First-principles data

When ZrCuSiAs-type AsLaOZn is calculated with derived from a search for surface states (r2SCAN), the bulk bandgap retention at the surface with a semilocal functional is 79 %.
When BCu2InSe4 [I-4] is calculated with derived from a search for surface states (r2SCAN), the bulk bandgap retention at the surface with a semilocal functional is 100 %.
We ran derived from a search for surface states (r2SCAN) on AlN3SiSr [P21] (remark: may differ on a face or cut of like energy) and found that its bulk bandgap retention at the surface with a semilocal functional is 69 %.
We ran derived from a search for surface states (r2SCAN+rVV10) on BaTe3 (barium tritelluride) [P-421m] and found that its bulk bandgap retention at the surface with a semilocal functional is 86 %.
When BaYAgSe3 [Cmcm] is calculated with derived from a search for surface states (r2SCAN+rVV10) (remark: may differ on a face or cut of like energy), the bulk bandgap retention at the surface with a semilocal functional is 100 %.
When TlSbO3 [R-3] is calculated with derived from a search for surface states (r2SCAN), the bulk bandgap retention at the surface with a semilocal functional is 99 %.
When BaCuErS3 [Cmcm] is calculated with derived from a search for surface states (r2SCAN+rVV10) (remark: 4f levels left out), the bulk bandgap retention at the surface with a semilocal functional is 100 %.
We ran derived from a search for surface states (r2SCAN) on Zn2GeO4 [R-3] (remark: may differ on a face or cut of like energy) and found that its bulk bandgap retention at the surface with a semilocal functional is 72 %.
We ran derived from a search for surface states (r2SCAN+rVV10) on MgGa2SiN4 [I-42m] (remark: may differ on a face or cut of like energy) and found that its bulk bandgap retention at the surface with a semilocal functional is 76 %.
We ran derived from a search for surface states (r2SCAN+rVV10) on defect chalcopyrite Al2CdTe4 (remark: may differ on a face or cut of like energy) and found that its bulk bandgap retention at the surface with a semilocal functional is 71 %.
We ran derived from a search for surface states (r2SCAN) on Ga2SiTe [I-42d] and found that its bulk bandgap retention at the surface with a semilocal functional is 75 %.
We ran derived from a search for surface states (r2SCAN) on CaGeSr [Pnma] and found that its bulk bandgap retention at the surface with a semilocal functional is 53 %.